Relaxed structures from a DFT study of these cases:
- H2 adsorbed on a full inhibitor layer of ethanethiol (bound by EtSH → C2H5S* + ½ H2; 5.0 per nm²) on bare TiN(100)
- the reaction C2H5S* + H2 → EtSH + H* at a full inhibitor layer of ethanethiol (bound by EtSH → C2H5S* + ½ H2; 5.0 per nm²) on bare TiN(100)

They can include metastable forms and reference structures, such as a clean host or a free molecule. Learned potentials proposed many of the starting structures, and made any amorphous part.

A slab (C16H41N80S8Ti80), relaxed in r2SCAN+rVV10 with the first 80 atoms held:
225
Lattice="13.3585 0 0 0 13.3585 0 0 0 27.5" pbc="T T F"
N 0 0 6
N 6.679 0 6
Ti 4.676 0.668 6
Ti 11.355 0.668 6
N 2.672 1.336 6
N 9.351 1.336 6
Ti 0.668 2.004 6
Ti 7.347 2.004 6
N 5.343 2.672 6
N 12.023 2.672 6
Ti 3.34 3.34 6
Ti 10.019 3.34 6
N 1.336 4.008 6
N 8.015 4.008 6
Ti 6.011 4.676 6
Ti 12.691 4.676 6
N 4.008 5.343 6
N 10.687 5.343 6
Ti 2.004 6.011 6
Ti 8.683 6.011 6
N 0 6.679 6
N 6.679 6.679 6
Ti 4.676 7.347 6
Ti 11.355 7.347 6
N 2.672 8.015 6
N 9.351 8.015 6
Ti 0.668 8.683 6
Ti 7.347 8.683 6
N 5.343 9.351 6
N 12.023 9.351 6
Ti 3.34 10.019 6
Ti 10.019 10.019 6
N 1.336 10.687 6
N 8.015 10.687 6
Ti 6.011 11.355 6
Ti 12.691 11.355 6
N 4.008 12.023 6
N 10.687 12.023 6
Ti 2.004 12.691 6
Ti 8.683 12.691 6
Ti 0 0 8.112
Ti 6.679 0 8.112
N 4.676 0.668 8.112
N 11.355 0.668 8.112
Ti 2.672 1.336 8.112
Ti 9.351 1.336 8.112
N 0.668 2.004 8.112
N 7.347 2.004 8.112
Ti 5.343 2.672 8.112
Ti 12.023 2.672 8.112
N 3.34 3.34 8.112
N 10.019 3.34 8.112
Ti 1.336 4.008 8.112
Ti 8.015 4.008 8.112
N 6.011 4.676 8.112
N 12.691 4.676 8.112
Ti 4.008 5.343 8.112
Ti 10.687 5.343 8.112
N 2.004 6.011 8.112
N 8.683 6.011 8.112
Ti 0 6.679 8.112
Ti 6.679 6.679 8.112
N 4.676 7.347 8.112
N 11.355 7.347 8.112
Ti 2.672 8.015 8.112
Ti 9.351 8.015 8.112
N 0.668 8.683 8.112
N 7.347 8.683 8.112
Ti 5.343 9.351 8.112
Ti 12.023 9.351 8.112
N 3.34 10.019 8.112
N 10.019 10.019 8.112
Ti 1.336 10.687 8.112
Ti 8.015 10.687 8.112
N 6.011 11.355 8.112
N 12.691 11.355 8.112
Ti 4.008 12.023 8.112
Ti 10.687 12.023 8.112
N 2.004 12.691 8.112
N 8.683 12.691 8.112
N 0.009 0.004 10.23
Ti 11.328 0.642 10.209
Ti 4.672 0.675 10.23
N 2.674 1.338 10.24
Ti 0.686 2.048 10.212
Ti 7.342 2 10.238
N 12.025 2.67 10.242
Ti 3.354 3.337 10.234
Ti 10.027 3.352 10.238
N 8.018 4.001 10.249
Ti 6.016 4.676 10.234
Ti 12.697 4.691 10.222
Ti 1.998 6.012 10.239
Ti 8.677 6.005 10.233
Ti 4.676 7.342 10.23
Ti 0.672 8.683 10.235
Ti 7.35 8.678 10.226
N 5.343 9.348 10.248
Ti 3.339 10.003 10.233
Ti 10.009 10.05 10.235
N 1.329 10.688 10.24
Ti 12.648 11.345 10.218
Ti 5.992 11.364 10.225
N 4.01 12.02 10.227
Ti 2.046 12.677 10.211
Ti 8.703 12.662 10.233
N 9.348 1.331 10.262
N 5.35 2.672 10.259
N 1.345 4.017 10.255
N 4.007 5.344 10.257
N 10.689 5.346 10.258
N 6.68 6.678 10.253
N 13.356 6.688 10.252
Ti 11.344 7.345 10.253
N 2.669 8.012 10.258
N 9.35 8.019 10.256
N 12.013 9.35 10.268
N 8 10.685 10.251
N 10.683 12.022 10.277
N 6.684 13.357 10.251
Ti 0.005 0.001 12.192
N 11.42 0.668 12.245
Ti 2.68 1.337 12.25
Ti 12.041 2.689 12.239
Ti 1.351 10.678 12.231
Ti 6.651 0.005 12.262
N 4.673 0.666 12.337
N 0.669 1.992 12.309
N 7.364 1.987 12.335
N 3.352 3.335 12.319
Ti 8.022 3.996 12.263
N 6.02 4.684 12.314
N 12.713 4.678 12.287
Ti 4.008 5.343 12.27
N 1.993 6.007 12.335
N 8.687 6.008 12.32
Ti 13.344 6.698 12.262
N 4.691 7.347 12.302
Ti 9.345 7.993 12.264
N 7.344 8.687 12.29
Ti 5.334 9.352 12.255
N 9.963 10.027 12.287
N 5.976 11.363 12.288
N 12.721 11.406 12.276
N 1.991 12.696 12.336
N 8.665 12.66 12.285
Ti 9.385 1.303 12.361
N 10.02 3.31 12.361
N 11.346 7.361 12.38
N 0.643 8.705 12.36
Ti 12.011 9.398 12.375
N 3.328 10.009 12.356
Ti 3.982 12.021 12.436
Ti 5.358 2.676 12.503
Ti 1.337 4.003 12.492
Ti 10.695 5.316 12.469
Ti 6.669 6.688 12.499
Ti 2.669 7.997 12.507
Ti 7.981 10.691 12.48
Ti 10.677 12.028 12.693
H 3.883 12.053 14.184
H 2.975 1.99 14.544
H 7.364 13.224 14.509
S 9.96 0.319 14.623
H 7.412 4.232 14.574
H 8.526 8.5 14.565
S 11.352 10.414 14.594
H 11.482 2.211 14.683
H 13.088 6.039 14.681
H 9.157 6.816 14.746
H 5.796 12.347 14.709
H 1.304 1.37 14.751
S 10.913 5.024 14.829
S 6.758 6.898 14.842
S 2.758 7.658 14.833
S 7.67 10.849 14.83
H 0.09 11.592 14.771
H 7.902 2.518 14.864
S 5.509 2.784 14.862
S 1.38 3.773 14.853
H 4.764 8.994 14.916
H 12.32 0.669 14.99
C 2.039 2.094 15.123
H 11.829 7.246 15.062
C 8.44 7.553 15.123
C 6.823 12.445 15.078
C 11.421 1.253 15.217
C 7.228 3.321 15.175
C 12.192 6.242 15.298
H 3.332 9.965 15.281
C 3.818 9.007 15.474
C 12.788 11.086 15.49
H 0.591 9.253 15.578
H 12.398 11.851 16.167
C 0.182 10.009 16.252
C 6.817 12.864 16.537
H 6.269 0.446 16.64
C 2.363 1.823 16.581
C 7.459 3.683 16.63
C 8.715 7.826 16.59
H 2.767 0.814 16.689
C 11.329 1.551 16.701
H 9.712 8.261 16.698
H 8.488 4.031 16.759
C 12.581 6.128 16.76
H 1.014 10.45 16.808
H 10.433 2.134 16.918
H 3.107 2.533 16.943
H 6.784 4.482 16.939
C 4.116 8.81 16.948
H 7.835 13.001 16.905
H 12.197 2.138 17.012
H 12.931 5.121 16.986
H 0.032 6.827 16.983
H 7.99 8.531 16.996
H 12.882 9.508 16.964
H 4.639 7.867 17.11
H 6.324 12.105 17.146
H 1.466 1.912 17.197
H 8.673 6.898 17.163
H 11.291 0.631 17.288
H 7.298 2.815 17.272
H 4.752 9.623 17.308
H 11.728 6.358 17.401
H 3.196 8.802 17.535
